{"formula": "Ir2 Si2 Th1", "sg": "P4/nmm, #129", "xc": "DFT-r2SCAN", "shear modulus [GPa]": 92, "Young's modulus [GPa]": 240}
{"formula": "LuPt2Cu", "sg": "Fm-3m", "xc": "DFT-PBE", "density [g/cm³]": 15.33, "energy above competing phases [meV/atom]": 129, "cohesive energy [eV/atom]": 5.40, "states at Fermi level [per eV per atom]": 0.54}
{"formula": "Cu1 F4 Na1", "sg": "P-3, #147", "xc": "DFT-r2SCAN", "remark": "the magnetic order is undecided", "largest atomic moment [μB]": 1.12, "magnetisation [T]": 0.11}
{"formula": "Be1 Ge1 Sc1", "sg": "P6_3/mmc, #194", "xc": "DFT-PBE", "volume [Å³ per atom]": 15.7}
{"formula": "Cs1 F4 Fe1", "sg": "I4_1/a, #88", "xc": "r2SCAN+U", "largest atomic moment [μB]": 3.88, "magnetisation [T]": 0.00, "lead of parallel spins over the best other order [meV per magnetic atom]": -1.1}
{"formula": "ordered In0.5Al0.5N", "sg": "I-42d, #122", "xc": "DFT-HSE06", "theoretical band gap [eV]": 2.58, "expt.": "In0.5Al0.5N (alloy, wurtzite, P63mc): optical gap = 2.56 eV (film, sputtered on sapphire, degenerate n-type 10^20-10^21 cm-3, Burstein-Moss shifted)"}
{"formula": "Nd1 Os3 Si3 Th1", "sg": "P4/nmm, #129", "case": "no spin", "xc": "DFT-r2SCAN", "volume [Å³ per atom]": 18.6}
{"formula": "TbMg2 Laves phase", "xc": "DFT-PBE", "formation energy [eV per atom]": -0.08}